{"formula": "(111)-oriented L12 PtFe3 surface", "sg": "Pm-3m, no. 221", "case": "6.5 Å thin film", "xc": "DFT (PBEsol)", "electronic DOS in a window of about ±0.2 eV centered on the Fermi energy [states/eV per atom]": 1.316, "spin polarization near the Fermi level [%]": -75.25, "maximum local spin moment [μ_B]": 2.890}
{"formula": "(110)-oriented orthorhombic TiZrSi4 surface", "sg": "F222, no. 22", "case": "6.4 Å thin film", "xc": "DFT (PBE)", "electronic DOS in a window of about ±0.2 eV centered on the Fermi energy [states/eV per atom]": 0.531}